Calculated properties

| formula | space group | system | theory | remark | result |
|---|---|---|---|---|---|
| hexagonal lanthanum(III) oxide | P3̄m1 | Hf on the La site adjacent to Hf on the La site, charge -1, spin 1/2, about C1 symmetry, nucleus: La with 7 O at 2.37 to 3.10 Å, with the most spin | DD-PBE0 on HSE06 geometries | this charge is never the stable one; the cell is far too small for this state; the isotropic part lacks core polarization | A_iso(¹³⁹La) 53.5 MHz; anisotropic HF constant b of ¹³⁹La (defined by A∥ = a + 2b) 8.05 MHz |
| amorphous In-Zn mixed oxide with a molar In-to-Zn ratio of 2:1 | - | O atom (bonded to 2 In and 2 Zn; 3.35 Å from the defect) at interstitial H (charge -1; as H on metal; nearest metals Zn at 1.7 Å, In at 2.1 Å, In at 3.0 Å, Zn at 3.3 Å and In at 3.9 Å) | HSE06 on r²SCAN geometries | such values missed their lab check; a learned potential made the glass; usually not the lowest form at this charge | NQCC C_Q for ¹⁷O 2.82 MHz |
| amorphous In-Zn mixed oxide with a molar In-to-Zn ratio of 1:3 | - | Zn atom (bonded to 4 O at 1.90 to 2.03 Å) (the 3rd highest in coupling of 4 such), defect-free, quenched sample 5 | r²SCAN with semicore states | such values missed their lab check; a learned potential made the glass; the sign means little, as η is near 1 | ⁶⁷Zn quadrupole coupling constant (C_Q) 22.9 MHz |
| α-Al2O3 | R-3c | C on Al's site next to Zn on Al's site, charge +2, spin 1, about C1 symmetry, nucleus: C with 3 O at 1.28 to 1.30 Å, part of the defect, 2.81 Å from the atom with the most spin | hybrid DFT (HSE06) | - | principal ¹³C hyperfine coupling constant of smallest magnitude -0.32 MHz; intermediate-magnitude principal value of the ¹³C hyperfine tensor -0.83 MHz; A(¹³C) principal value (largest in magnitude) 1.00 MHz; part of the ¹³C hyperfine constant a_iso due to core-electron spin polarization -0.06 MHz |
| gaseous BCl(OiPr) | - | name: chloro(isopropoxo)boron | G0W0@ωB97X-D3(BJ)//ωB97X-D3(BJ) | not checked against measurements | binding energy of the occupied level numbered 7 from the HOMO, degenerate sets counted once 13.6 eV; binding energy of the occupied level numbered 8 from the HOMO, degenerate sets counted once 14.1 eV; binding energy of the occupied level numbered 9 from the HOMO, degenerate sets counted once 14.4 eV; binding energy of the occupied level numbered 10 from the HOMO, degenerate sets counted once 14.6 eV; binding energy of the occupied level numbered 11 from the HOMO, degenerate sets counted once 15.1 eV; binding energy of the occupied level numbered 12 from the HOMO, degenerate sets counted once 15.5 eV |
| bare Ti(0001) surface | - | ordered monolayer of the thiol C12H26S (R-SH → RS* + ½ H2, R = dodecyl), 5.39 molecules per nm², 2 per cell | optB88-vdW on rev-vdW-DF2 geometries | not checked against measurements; r2SCAN+rVV10's magnetism here may be an artefact; noisy by about 0.05 eV | work function of the unfunctionalized surface 4.58 eV |
| a-In–Ga–Zn–O with cation ratio In:Ga:Zn = 2:1:3 | - | In atom (bonded to 6 O; to 5 O without the defect; 3.62 Å from the defect) at interstitial H (charge -1; as H on metal; nearest metals Zn at 1.7 Å, In at 1.9 Å, Zn at 2.9 Å, Zn at 3.4 Å and Ga at 3.5 Å) | DFT (r2SCAN) | such values missed their lab check, which had only other elements; a learned potential made the glass; usually not the lowest form at this charge; includes a lasting rearrangement of the glass | C_Q (e²qQ/h) of ¹¹⁵In -220 MHz; electric-field-gradient (EFG) asymmetry η 0.82 |
| reactant complex of the gas-phase ligand exchange Co(tmeda)Cl2 + SiH3N(CH3)2 → Co(N(CH3)2)(tmeda)Cl + SiH3Cl | - | quartet; tmeda: tetramethylethylenediamine | ωB97X-D3(BJ) | - | Co–Cl distance (bond broken in the reaction) 2.30 angstrom; Mayer bond order for the cobalt–chlorine bond that undergoes cleavage in the reaction 0.72; Si–N distance (bond broken in the reaction) 1.79 angstrom; Mayer bond order for the silicon–nitrogen bond that undergoes cleavage in the reaction 0.88; Co–N separation for the bond created by the reaction 2.24 angstrom; MBO(Co–N) for the bond formed during the reaction 0.30 |
| (101)-oriented alpha-cristobalite SiO₂ with a silanol number of 4.9 OH/nm2 (all single silanols) | - | reaction O-Si(SiCl3)Cl2* + H2 → O-SiH(SiCl3)Cl* + HCl (co-reactant's ligand exchange; following O-H* + Si2Cl6 → O-Si(SiCl3)Cl2* + HCl; the grafted Si is bonded to one O of the surface; SiCl3 = trichlorosilyl), 1.63 nm² cell | HSE06-D3(BJ)//r²SCAN+rVV10 | not checked against measurements | reactant adsorption energy (negative if bound) -0.09 eV; reaction energy with reactants and products at infinite separation 0.92 eV; energy of reaction with all products still adsorbed, relative to the isolated reactants 0.67 eV; ΔE for desorption of the volatile product 0.25 eV |
| gallium(III) nitride | - | As on the N site adjacent to Fe on the Ga site, charge +2, spin 5/2, about Cs symmetry, nucleus: Ga with 3 N at 1.89 to 1.90 Å and 1 As at 2.42 Å, 4.0 Å from the atom with the most spin, mean of 2 alike | r²SCAN on HSE06 geometries | a state with opposed spins is lower; not HSE06's ground state; not a gapped ground state in this method; the isotropic part lacks core polarization; in a test radical the isotropic part was over 25% off the all-electron value | Fermi contact term for ⁶⁹Ga -12.7 MHz; ⁶⁹Ga anisotropic hyperfine parameter b (A∥ = a + 2b) 3.03 MHz |
| monoclinic HfO2(001) on amorphous SiO2 | - | Hf atom (bonded to 5 O at 1.96 to 2.17 Å; 1.9 Å from the defect's centre; 1.7 Å into the monoclinic HfO2 from the interface) at an O vacancy (charge +1; spin moment 1 μB; 0.8 Å into the monoclinic HfO2 from the interface) in a stack | r²SCAN ΔSCF on HSE06 geometries | atoms' shifts narrowly missed their lab check; one small model of the interface; the mean of any spin-split line; the frozen core made Hf's shifts 21% too large in test molecules | Hf 4f binding energy shift with respect to the same atom without the defect 0.54 eV |
| TaC/Zn₀.₆₇Mg₀.₃₃O/TaC stack in short circuit ((0001)-oriented wurtzite film, Ta-terminated (111) electrodes) | - | 8 cation planes thick, ordered alloy with zigzag chains of the rarer cation, rock-salt TaC strained to fit the film, single domain | RPBE on r²SCAN+rVV10 geometries | the same calculation in r2SCAN+rVV10 missed its lab check; an interface reacted; a band edge is near the Fermi level in r2SCAN+rVV10, so carriers may spill into the film; includes any change in the interface's bonding | change in electron Schottky barrier height on polarization reversal (P away from minus toward the electrode) 0.25 eV |
| niobium trialuminide | I4/mmm | Pt on the Nb site | PBEsol on r²SCAN geometries | not checked against measurements | Pt impurity formation energy, referenced to bulk Pt and bulk Nb 0.33 eV |
| molybdenum monophosphide | P6̄m2 | Be on the P site, rich limits set by the pure elements or spontaneous vacancies, ignoring other compounds | RPBE on r²SCAN geometries | not checked against measurements | dissolution energy of Be from bulk Be (Mo-rich) 0.13 eV; dissolution energy of Be from bulk Be (P-rich) 1.38 eV |
| reaction AlCl* → Al* + Cl* on Al/Cu-terminated η2-CuAl(001) (axes b < c < a) | - | - | rev-vdW-DF2 | this method missed its lab check | forward activation barrier from the adsorbed reactant 0.31 eV; apparent activation barrier, referenced to the gas-phase reactant -1.59 eV |
| gaseous InCl2(iPr-amd) | - | name: dichloro(N,N'-diisopropylacetamidinato)indium | ωB97X-D3(BJ) | - | zero-point vibrational energy 6.757 eV |
| Mn impurity at the (213̄1) twin boundary of hcp Ru | - | one solute atom per 0.93 nm² | DFT (PBEsol) | only its sign in r2SCAN was checked against measurements | Rice-Wang change in cleavage work per impurity atom (negative when embrittling), impurity left in place on cleavage -0.29 eV |
| added oxygen atom in amorphous NbN | - | in one cell, at the highest saddle of the easiest endless path, with nearby atoms Nb 1.97, Nb 2.06, Nb 2.10, Nb 2.35 Å away, without zero-point energy | RPBE on rescaled r²SCAN geometries | not checked against measurements; a most stable site has a host atom moved to another place, and a lower one may have been missed; for H in metallic glasses such barriers are mostly above the measured ones; a learned potential made the glass | Ea,diff 2.58 eV |
| gaseous MgCp(OSiMe3) | - | name: (cyclopentadienyl)(trimethylsiloxo)magnesium | PBE0-D3(BJ)//ωB97X-D3(BJ) | not checked against measurements | vertical ionization energy 8.54 eV; adiabatic ionization energy (rearranged cation) 8.49 eV; EA (adiabatic) 0.26 eV; VDE (anion) 1.07 eV |
| SiH₃(NiPr₂) adsorption complex on an isolated two-dimensional WS₂ single layer | - | coverage 0.72 per nm², intact | r²SCAN+rVV10 | - | shortest nonbonded H···S distance between adsorbate H and surface S 2.98 angstrom |
| elemental silicon | - | substitutional Se impurity adjacent to F in an interstitial position, charge 0, spin 1/2, about Cs symmetry, nucleus: Si with 1 F at 1.62 Å and 3 Si at 2.32 to 2.33 Å, 4.44 Å from the atom with the most spin | DD-PBE0 on HSE06 geometries | probably depends on the cell's size; sensitive to the k-mesh; the isotropic part lacks core polarization | isotropic part of the ²⁹Si hyperfine tensor -15.4 MHz; ²⁹Si dipolar hyperfine coupling T (A∥ = a_iso + 2T) -1.31 MHz |
| added oxygen atom in amorphous Ru₅₀Zr₅₀ | - | mean over cells, at the most stable site | DFT (r2SCAN) | a most stable site has a host atom moved to another place, and a lower one may have been missed; a learned potential made the glass | dNN of O 2.12 angstrom; O coordination number 5 |
| V_O + N near the Al₂O₃/Al₀.₂₅Ga₀.₇₅N(0001) interface | - | 1.1 Å into the amorphous Al2O3 from interface 2, the N face, (000-1), of Al0.25Ga0.75N against Al2O3 | HISS | one site in one model; the same calculation in HSE06 missed its lab check | +1/0 trap level above the Al₀.₂₅Ga₀.₇₅N valence band edge 1.22 eV; 0/-1 trap level above the Al₀.₂₅Ga₀.₇₅N valence band edge 2.60 eV |
| H loss from SiH₄* to give SiH₃* and H* on the Si-terminated (101̄2) facet of TaSi₂ already carrying 6.5 I adatoms per nm² | - | 1.53 nm² cell | RPBE//rev-vdW-DF2 | the barrier may be far too high, as the path may not begin at the reactant's lowest pose; the surface itself rearranges; the layer rearranges into a higher form than its reference, and a lower one may exist; the search may have missed a lower arrangement of the layer; getting through the layer probably has a higher barrier | apparent activation barrier, referenced to the gas-phase reactant 1.86 eV |
| GaF3(01-12) with one added GaF3 unit | - | reaction GaBr3* → GaBr3(g) at the added Ga atom (originally bonded to 6 F), 2.01 nm² cell | HSE06-D3(BJ)//r²SCAN+rVV10 | not checked against measurements | energy cost of releasing the etch product from the surface into the gas phase 2.03 eV |
| AlN(10-10), with one OH on each top Al and one H on each top N | - | band of the symmetric C-H stretch of CH3 bonded to N (5 modes per cell) at the reacting site after the step O-H* + Hf(NMe2)4 → O-Hf(NMe2)3* + HNMe2, 0.9 nm² cell | DFT (PBEsol) | not checked against measurements; the product may have lower forms; rough, from few k-points | absolute IR intensity A per cell (E ∥ surface, both directions summed) 1100 km/mol |
| Sn_3 cluster on monolayer MoTe₂ | - | unreacted with the surface | r²SCAN+rVV10 | this method missed its lab check | total energy difference, heaped or upright configuration minus flat-lying configuration 0.34 eV |
| Ge(111), with one H on each top Ge atom | - | etch step (*Ge)SiHF2 + HF(g) + H2O(g) → *GeH + H2O(g) + SiHF3(g) (HF breaking the last Si-Ge back bond, with H2O as the proton's relay), 1.25 nm² cell | HSE06-D3(BJ)//r²SCAN+rVV10 | its k-points omit Γ, so the gap may be too wide; other bonds change too | calculated band gap Eg of the thin slab after reaction (surface states included, any gas-phase product removed) 1.82 eV; highest occupied energy level of the slab relative to vacuum after the reaction step and removal of any gaseous product -4.87 eV; E_LUMO − E_vac of the slab (after the step, any gaseous product desorbed) -3.05 eV |
| the aqueous cleavage of the Si-N bond of SiF3-NHSiH3 (a cluster model of silicon nitride) by F⁻ | - | 2 further explicit waters, etchant at 1 mol/L, associative path | PBE0-D3(BJ)/SMD//B3LYP-D4 | this method missed its lab check | G_rel of the reactant complex (RC) at 25 °C, with the infinitely separated reactants set to zero 12.8 kJ/mol; free energy of the Si–F bond-forming transition state TS1 relative to the isolated reactants at 25 °C 17.8 kJ/mol; free-energy difference at 25 °C (first intermediate, an adduct, minus separated reactants) -42.0 kJ/mol; free energy of intermediate 2 (an adduct) with respect to the isolated reactants at 25 °C -2.3 kJ/mol; relative free energy of TS3 (2 H transfers, 25 °C, isolated reactants = 0) 2.9 kJ/mol; ΔG(INT3, adduct) vs. separated reactants at 25 °C -56.7 kJ/mol |
| 8-formula-unit SrHfO₃ perovskite supercell with 4 Sn substituted for Hf | - | one quasi-random cell, stress-free, space group P-1, pseudocubic axes a ≤ b ≤ c | r²SCAN+rVV10 | not checked against measurements | cell parameter a 4.053 angstrom; b-axis length 4.058 angstrom; unit-cell edge length c 4.059 angstrom; formula-unit volume 66.76 Å³; mean octahedron–anion–octahedron bond angle 158.3 °; largest departure of a unit-cell angle from 90° 0.1 ° |
| reaction MoOCl₄* → MoOCl₃* + Cl* on Si-terminated Mo₃Si(110) precovered with 7.4 Cl per nm² | - | 1.35 nm² cell | RPBE//rev-vdW-DF2 | the layer rearranges into a higher form than its reference, and a lower one may exist; only an estimate, as no saddle converged; the reactant is unbound in this method, so this means little | forward activation barrier from the adsorbed reactant 2.75 eV |
| clean Ir(111) surface | - | surface Ir atom (bonded to 9 Ir, and to C and Co of the adsorbate; 0.1 Å above the adsorbate-free surface's top heavy atom; one of 3 alike) beside intact adsorbed dicobalt hexacarbonyl tert-butylacetylene, coverage 0.63 per nm² | r²SCAN ΔSCF on r²SCAN+rVV10 geometries | its lab check passed, but had no case like this; partly dissociated, with a bond stretched by over 18%; at best metastable, as a reacted form is lower | Ir 4f7/2 core-level binding energy relative to EF (calibrated against one experimental peak) 60.70 eV; ΔBE(Ir 4f7/2) vs. the substrate peak -0.11 eV; initial-state component of the Ir 4f7/2 binding energy shift with respect to the substrate line -0.27 eV; final-state relaxation term in BE(Ir 4f7/2) − BE(substrate Ir 4f7/2) 0.16 eV |